According to GGA-PBEsol, the (100) Ca<sub>8</sub>RhAg<sub>2</sub> surface [C2/m, no. 12] (8.7 Å thin film) has a N(E) within ~0.2 eV of E<sub>F</sub> of 0.730 states/eV per atom.
According to r²SCAN, a (100) film of SrPdAl<sub>3</sub> (approximately 13 Å thick, with Ga on the outermost Al sites) (remark: doubtful) has a N(E) within ~0.2 eV of E<sub>F</sub> of 0.440 states/eV per atom.
According to PBEsol+SOC, the (100) surface of HoFe2B2 [I4/mmm] (3.6 Å film) has a N(E) within ~0.2 eV of E<sub>F</sub> of 1.198 states/eV per atom, a maximum site-projected spin moment of 3.324 Bohr magnetons and a max. abs. orbital moment on a single atom of 3.651 Bohr magnetons.
According to r²SCAN, a (110) film of Pd<sub>4</sub>AuCu (approximately 12 Å thick, with Cd on the outermost Au sites) has a N(E) within ~0.2 eV of E<sub>F</sub> of 1.094 states/eV per atom.
According to vdW-DF, VRh [Cmmm, no. 65] has a N(E) within ~0.2 eV of E<sub>F</sub> of 0.736 states/eV per atom and an average Fermi velocity of 2.846 10⁵ m/s.
According to r²SCAN, the (100) ZrNi<sub>5</sub>B<sub>2</sub> surface [Immm, no. 71] (5.1 Å thin film) has a N(E) within ~0.2 eV of E<sub>F</sub> of 0.591 states/eV per atom.
At the mBEEF level, the (101) surface of Hf3Fe2In [P4/mmm] (11.7 Å film) shows a N(E) within ~0.2 eV of E<sub>F</sub> of 0.641 states/eV per atom.
At the r²SCAN level, a (010) film of SrAg<sub>2</sub>In<sub>5</sub> (film thickness ~12 Å, plane indexed on the ordered lattice, Tl replacing the outermost In atoms) (remark: doubtful) shows a N(E) within ~0.2 eV of E<sub>F</sub> of 0.453 states/eV per atom.
At the GGA-PBEsol level, the (110) Hf<sub>5</sub>Zn surface [P4/mmm, no. 123] (8.9 Å thin film) shows a N(E) within ~0.2 eV of E<sub>F</sub> of 1.349 states/eV per atom.
According to r²SCAN, a (101) film of CoIn<sub>2</sub> (ca. 8 Å thick) (remark: doubtful: the cells may be in different spin or electronic states, so their differences needn't come from the stated change) has a N(E) within ~0.2 eV of E<sub>F</sub> of 0.810 states/eV per atom.
At the TM level, the (100) surface of beta-ZrSi [Cmcm] (9.3 Å film) shows a N(E) within ~0.2 eV of E<sub>F</sub> of 0.744 states/eV per atom.
According to r2SCAN-L, MnHfSb<sub>2</sub> [P-3m1, no. 164] has a N(E) within ~0.2 eV of E<sub>F</sub> of 0.545 states/eV per atom, an average Fermi velocity of 4.694 10⁵ m/s, a spin polarisation in the vicinity of the Fermi level of 10.07 % and a maximum site-projected spin moment of 3.406 Bohr magnetons.
At the GGA-PBEsol level, the (010) surface of WIrRh [P21/m] (10.8 Å film) shows a N(E) within ~0.2 eV of E<sub>F</sub> of 1.035 states/eV per atom.
According to MS0, the (110) surface of PdNi2Al3 [P4/mmm] (8.2 Å film) (remark: doubtful) has a N(E) within ~0.2 eV of E<sub>F</sub> of 0.438 states/eV per atom.
At the r2SCAN+SOC level, the (101) surface of Ti3Zn2Ga [P4/mmm] (8.1 Å film) shows a N(E) within ~0.2 eV of E<sub>F</sub> of 1.250 states/eV per atom.
According to r2SCAN+rVV10+SOC, the (001) AuCu<sub>2</sub> surface [I4<sub>1</sub>/amd, no. 141] (17.2 Å thin film) (remark: doubtful) has a N(E) within ~0.2 eV of E<sub>F</sub> of 0.338 states/eV per atom.